Calculations on RbMnHP3O10 [C2] with r2SCAN+U yield a main component V_zz of the EFG tensor at Rb of 3.71 ×10²¹ V/m², an EFG asymmetry (Rb) of 0.24, a Rb NQCC (absolute value) of 12.0 MHz and a highest NQR transition frequency for Rb of 6.04 MHz.
With HSE06, we obtain for EuSbF8 [P21/m] a calculated min. direct gap of 4.64 eV.
With r2SCAN+rVV10, we obtain for Y3In3TiTe8 [R-3m] an incompressibility of 31 GPa.
With r²SCAN, we obtain for Ni3FeSe4 [P-43m] a density of states at the Fermi energy of 0.53 per eV per atom.